First-principles data

LaZnSi (space group P63/mmc), (11-20) surface, 8.3 Å film / DFT (PBEsol) / theoretical band-gap energy: 0.00 eV
Y2HfN3 (space group P-3m1), neutral N vacancy (next to 3 Hf and 3 Y), 24-atom cell / r2SCAN+rVV10+SOC / N(E) within ~0.4 eV of E_F: 0.220 states/eV per atom
Ti2NbVO8 (space group Immm), Ru substituting for Ti, 1 in 8 / vdW-DF2 / net magnetic moment of the simulation cell (spin only): 6 Bohr magnetons / largest local magnetic moment (spin contribution): 1.464 Bohr magnetons
RbNaIrF6 (space group P312), neutral H interstitial, 27-atom cell / DFT-LDA / net magnetic moment of the simulation cell (spin only): 2 Bohr magnetons / largest local magnetic moment (spin contribution): 0.584 Bohr magnetons
L12 Fe3Pt, Mg_Pt center, 1 of 8 replaced / r2SCAN meta-GGA / unit-cell parameter a: 3.744 Å / ⟨d⟩ from the doped site to its 12 NNs: 2.655 Å / ΔV/V (per-atom volumes): 0.075 %
orthorhombic Sc3Al2As3Se3 (space group Pmm2) / LAK (remark: doubtful) / hole effective mass m_h* harmonically averaged over directions: 1.318 m_0
cubic ordered Ba0.75Ca0.25O (space group Pm-3m) / r2SCAN meta-GGA / bulk modulus B: 81 GPa
monoclinic Cd6S4TeSe (space group C2) / LAK (remark: doubtful: it includes the strain energy of another functional's geometry) / mixing energy relative to Cd3S2Se and Cd3S2Te in the C2/c structure: 3.279 meV per atom
tetragonal PdNi4AlP (space group P4/mmm) / rMS-RPBEl / N(E) within ~0.4 eV of E_F: 0.288 states/eV per atom
monoclinic Ag3Zn3Ga2 (010) surface (space group C2/m), t_film = 5.1 Å / DFT (PBEsol) / work function Φ: 4.20 eV
CsF2 (space group I4/mmm) / HSE06 hybrid DFT / unit-cell parameter a: 4.203 Å / unit-cell parameter c: 17.43 Å
tetragonal Mg3Zr (space group P4/mmm), H_i^{0} center, 32-atom supercell / DFT (PBEsol) / N(E) within ~0.4 eV of E_F: 0.546 states/eV per atom